First-principles data

compound, symmetry, system, theory, a-axis length [Å], c lattice constant [Å], density [g cm⁻³], average nearest-neighbor distance [Å], smallest first-neighbour distance of thallium [Å], first-shell Tl bond distance (max.) [Å], experimental value
rhombohedral TlBiS2, R-3m, under 1 GPa, r²SCAN, 4.096, 22.07, 7.416, 2.920, 3.172, 3.172, "TlBiS2 (rhombohedral, R-3m) at ambient pressure: a = 4.15 Å (hexagonal axes)"